{"formula": "MgHg2ZnSe4", "sg": "R3m", "xc": "WC", "remark": "doubtful: the gap is so narrow that the bands may be inverted", "directionally averaged hole effective mass (harmonic mean) [m0]": 0.068}
{"formula": "GdNi4In", "sg": "F-43m", "case": "on the lattice of UNi4In", "xc": "MGGAC", "density of electronic states g(E) within roughly 0.2 eV on either side of the Fermi level [states/eV per atom]": 0.630, "near-E_F spin polarization [%]": 21.81, "largest local magnetic moment (spin contribution) [μB]": 6.898}